We ran DFT (LDA) on PdCu<sub>3</sub>As<sub>2</sub> (001) (No. 115) (11.8 Å film) and found that its γ<sub>surf</sub> is 0.97 J m⁻².
We ran DFT-PBE on the (100) surface of FeCoB2 (Pmn21) (6.0 Å film) and found that its γ<sub>surf</sub> is 3.01 J m⁻².